DFT results

formula; system; theory; remark; result
the gas-phase abstraction RhF6 + GeH3 → RhF5 + GeH3F; -; ωB97X-D3(BJ); -; "reaction entropy at 298 K and 1 bar 27.8 J/(mol K); zero-point contribution to the reaction enthalpy 5.5 kJ/mol"
vapor-phase conversion of MoI4 and SiCl3 into MoI3 and SiCl3I by an abstraction mechanism; -; ωB97X-D3(BJ); -; "reaction entropy at 298 K and 1 bar 8.3 J/(mol K); zero-point contribution to the reaction enthalpy 1.7 kJ/mol"
gas-phase reaction Ir(Me-amd)(CO)2 + CH4 → IrH(Me-amd)(CH3)(CO)2; Me-amd: N,N'-dimethylacetamidinate; ωB97X-D3(BJ); -; "reaction entropy at 298 K and 1 bar -141.5 J/(mol K); zero-point contribution to the reaction enthalpy 3.4 kJ/mol"
gas-phase reaction Si(CH3)3(N(CH3)2) + SiH3NHSiH3 → Si(CH3)3(N(SiH3)2) + HN(CH3)2; "second reactant: a molecular model of an imide bridge; surface modeled: silicon nitride"; ωB97X-D3(BJ); -; reaction entropy at 298 K and 1 bar -14.3 J/(mol K)
gas-phase reaction Ti(NHtBu)(OMe)3 → Ti(OMe)3 + NHtBu; -; PBE0-D3(BJ); not checked against measurements; reaction entropy at 298 K and 1 bar 204 J/(mol K)
gas-phase ligand exchange MnCp2 + AlH3 → MnHCp + AlH2Cp; -; ωB97X-D3(BJ); a ground state's spin is unsure; "reaction entropy at 298 K and 1 bar 18.2 J/(mol K); zero-point contribution to the reaction enthalpy 3.9 kJ/mol"
oxidative addition reaction RhH(CO)3 + Cl2 → RhHCl2(CO)3 in the gas phase; -; ωB97X-D3(BJ); the path may end in a higher isomer of the product; "reaction entropy at 298 K and 1 bar -153.4 J/(mol K); zero-point contribution to the reaction enthalpy 8.9 kJ/mol"
gas-phase proton-transfer reaction SiH2Cl2 + HBr → SiH2BrCl + HCl; -; ωB97X-D3(BJ); -; "reaction entropy at 298 K and 1 bar 5.5 J/(mol K); zero-point contribution to the reaction enthalpy 0.6 kJ/mol"
bimolecular gas-phase insertion step SiHCl + InF3 → In(SiHClF)F2; -; ωB97X-D3(BJ); -; "reaction entropy at 298 K and 1 bar -149.9 J/(mol K); zero-point contribution to the reaction enthalpy 12.4 kJ/mol"